{"compound": "FIr4Li5", "space_group": "R-3m", "method": "r2SCAN+rVV10", "plasma frequency anisotropy (ω_p,max − ω_p,min) [eV]": 8.28}